{"compound": "silver metasilicate (Ag2SiO3)", "space_group": "P212121, orthorhombic", "system": "(001) surface, outermost layer Ag, subsurface O, from the bulk band edges", "method": "r2SCAN", "ionization potential (IP) [eV]": 5.24}
{"compound": "CuLaSTe(011)", "space_group": "P21/c, monoclinic", "system": "outermost layer Cu, subsurface Te, from the bulk band edges", "method": "r2SCAN", "ionization potential (IP) [eV]": 4.39}
{"compound": "BaCa4Cu2N4(100)", "space_group": "P4/ncc, tetragonal", "system": "outermost layer half a plane of Ba, subsurface CaN, from the bulk band edges", "method": "HSE06", "ionization potential (IP) [eV]": 2.34}
{"compound": "Ba3CF7O3Sc(010)", "space_group": "Cmcm, orthorhombic", "system": "outermost layer half a plane of F, subsurface C, from the bulk band edges", "method": "r2SCAN", "ionization potential (IP) [eV]": 7.96}
{"compound": "Al4BaSe7(010)", "space_group": "Pc, monoclinic", "system": "outermost layer Se (out of 3 Se), subsurface Se, from the bulk band edges", "method": "r2SCAN+rVV10", "ionization potential (IP) [eV]": 6.38}
{"compound": "CuNd3S7Sn(0001)", "space_group": "P63, hexagonal", "system": "outermost layer half a plane of S, subsurface S, from the bulk band edges", "method": "HSE06", "remark": "4f levels left out", "ionization potential (IP) [eV]": 6.05}
{"compound": "germanium ditelluride (GeTe2)", "space_group": "I-42d, tetragonal", "system": "(100) surface, outermost layer half a plane of Ge, subsurface 2 Te, from the bulk band edges", "method": "r2SCAN+rVV10", "ionization potential (IP) [eV]": 4.93}
{"compound": "MgO4Te(11-1)", "space_group": "P2/c, monoclinic", "system": "outermost layer O, subsurface O and O, from the bulk band edges", "method": "HSE06", "ionization potential (IP) [eV]": 8.85}
{"compound": "InS4Sb(101)", "space_group": "Imma, orthorhombic", "system": "outermost layer half a plane of Sb, subsurface 3 S, from the bulk band edges", "method": "r2SCAN", "ionization potential (IP) [eV]": 5.83}
{"compound": "CuEr3S7Sn(11-20)", "space_group": "P63, hexagonal", "system": "outermost layer Er, subsurface Er and 3 S, from the bulk band edges", "method": "HSE06", "remark": "4f levels left out", "ionization potential (IP) [eV]": 4.89}
{"compound": "HgBeTe2", "space_group": "I-42d", "system": "(110) surface, ending in Te over HgBe, from the bulk band edges", "method": "HSE06", "ionization potential (IP) [eV]": 5.46}
{"compound": "Ca2NO3P(010)", "space_group": "Pnma, orthorhombic", "system": "outermost layer O, subsurface Ca2PON, from the bulk band edges", "method": "r2SCAN", "ionization potential (IP) [eV]": 5.47}
{"compound": "Ba3Sb4(130)", "space_group": "Fdd2, orthorhombic", "system": "outermost layer Sb, subsurface Sb and 3 Ba, from the bulk band edges", "method": "r2SCAN+rVV10", "ionization potential (IP) [eV]": 3.87}
{"compound": "Gd3La5O12(01-1)", "space_group": "P1, triclinic", "system": "outermost layer LaO, subsurface O, from the bulk band edges", "method": "r2SCAN", "ionization potential (IP) [eV]": 4.44}
{"compound": "Be3Se4Zn(100)", "space_group": "P-43m, cubic", "system": "outermost layer half a plane of Be, subsurface 2 Se, from the bulk band edges", "method": "HSE06", "ionization potential (IP) [eV]": 6.11}
{"compound": "rocksalt magnesium sulfide(210)", "system": "outermost layer half a plane of MgS, subsurface MgS, from the bulk band edges", "method": "HSE06", "ionization potential (IP) [eV]": 6.06}